Calculated properties

When 2H-WS2 (space group P63/mmc) is calculated with the RPA on parting layers (on PBEsol's orbitals, with r2SCAN+rVV10's spacing and relaxation), the exfoliation energy per unit area at the RPA level is 21.3 meV/Å².
When boron nitride (BN) (space group Fmm2) is calculated with the RPA on parting layers (on PBEsol's orbitals, with r2SCAN+D4's spacing and relaxation), the exfoliation energy per unit area at the RPA level is 15.8 meV/Å².
We ran the RPA on parting layers (on PBEsol's orbitals, with r2SCAN+rVV10's spacing and relaxation) on NaPSn (space group R3m) and found that its exfoliation energy per unit area at the RPA level is 74.2 meV/Å².
When BiFH2O2 (space group Pmmn) is calculated with the RPA on parting layers (on PBEsol's orbitals, with r2SCAN+D4's spacing and relaxation), the exfoliation energy per unit area at the RPA level is 32.7 meV/Å².
When H2O4RhTl (space group Pm) is calculated with the RPA on parting layers (on PBEsol's orbitals, with r2SCAN+rVV10's spacing and relaxation), the exfoliation energy per unit area at the RPA level is 63.1 meV/Å².
We ran the RPA on parting layers (on PBEsol's orbitals, with r2SCAN+rVV10's spacing and relaxation) on GaNaP2Sn (space group R3m) and found that its exfoliation energy per unit area at the RPA level is 74.7 meV/Å².
When CuAl2O3(OH) (space group P21/m) is calculated with the RPA on parting layers (on PBEsol's orbitals, with r2SCAN+D4's spacing and relaxation), the exfoliation energy per unit area at the RPA level is 84.3 meV/Å².
We ran the RPA on parting layers (on PBEsol's orbitals, with r2SCAN+rVV10's spacing and relaxation) on SnClF2 (space group Cm) and found that its exfoliation energy per unit area at the RPA level is 21.8 meV/Å².